DFT results

crystal	system	method	remark	result
Co(acac)2 adsorbed on Co/Si-terminated CoSi(100) precovered with 15.4 Si per nm²	1.56 nm² cell, acac: acetylacetonate	rev-vdW-DF2	the surface itself rearranges; the layer is metastable	shortest Co-Si distance (adsorbate Co, surface Si) 2.23 angstrom; max. C-C bond length (adsorbate) 1.51 angstrom; d_max(Co-O) within the adsorbate 1.87 angstrom; d_max(C-O) within the adsorbate 1.29 angstrom
Co(CO)(ads) on CoSi2(110) with Co/Si termination	-	rev-vdW-DF2	-	shortest Co-Si distance (adsorbate Co, surface Si) 2.44 angstrom; d_min(Co_ads-Co_surf) 2.67 angstrom; Co–C bond distance in the adsorbate 1.75 angstrom; C–O bond distance in the adsorbate 1.15 angstrom